When I(Se) in Cu5Se2O in P2_1/m, no. 11 (1 out of 8) is calculated with LDA, the density of states within about 0.4 eV of the Fermi level is 0.344 states/eV per atom.
We ran r2SCAN+rVV10 on V2ZnN in P63/mmc and found that its density of states within about 0.2 eV of the Fermi level is 0.654 states/eV per atom.
We ran MS-PBEl on MnFe2Si in Fm-3m, no. 225 and found that its density of states within about 0.4 eV of the Fermi level is 0.719 states/eV per atom, its spin polarisation near the Fermi level is 98.28 % and its largest spin moment on one atom is 2.591 μB.
We ran SevenNet-l3i5 (machine-learned potential) on SrCa2PSb in P4mm, no. 99 (remark: doubtful: it relaxed to a cell whose proportions differ from the given one's by over 8%) and found that its volume is 36.5 Å³ per atom.
We ran vdW-DF2 on Sb(Pd) in L12 PdCu3 in Pm-3m, no. 221 (1 out of 8) and found that its density of states within about 0.4 eV of the Fermi level is 0.280 states/eV per atom.
We ran mBEEF on VHfTaC3 in I4mm (remark: doubtful: it includes the strain energy of another functional's geometry) and found that its formation energy is -0.62 eV per atom.
When the (111) surface of Ti6Ga2O in Fm-3m (9.3 Å film) is calculated with HSE06 (remark: doubtful: it includes the strain energy of another functional's geometry), the surface energy is 2.52 J/m².
We ran PET-OMat-S (machine-learned potential) on the Ti2VGe2(101) surface in P4/mbm, no. 127 (d_slab = 6.2 Å) and found that its surface energy is 1.98 J/m².
When the SrPtTeO6(11-20) surface in P312, no. 149 (d_slab = 5.2 Å) is calculated with HISS, the calculated band gap is 2.46 eV.
When a nanosheet of GeSb2Te4 in Pbam, no. 55 (1L nanosheet) is calculated with r2SCAN+rVV10, the electron affinity is 3.81 eV.
When TaW3 in Immm, no. 71 is calculated with EAM (force field), the lowest optical phonon at the zone centre (negative if imaginary) is 117.4 cm⁻¹.
We ran HSE06 on the Ta5Co(100) surface in C2/m, no. 12 (d_slab = 9.6 Å) and found that its magnetic moment is 0.41 μB per atom.
We ran LAK on Nb4C5 in I4/m, no. 87 and found that its density of states within about 0.4 eV of the Fermi level is 0.359 states/eV per atom.
When the Y2Mo2Ge2C(100) surface in C2/m, no. 12 (d_slab = 4.6 Å) is calculated with LDA (remark: doubtful: it includes the strain energy of another functional's geometry), the surface energy is 2.51 J/m².
When Ti(Nb) in 1T-NbTe2 (1 out of 9) is calculated with HSE06+D3(BJ), the density of states within about 0.4 eV of the Fermi level is 0.487 states/eV per atom.
We ran optB88-vdW on AgZn7Ga4 in P-3m1, no. 164 and found that its density of states within about 0.4 eV of the Fermi level is 0.269 states/eV per atom.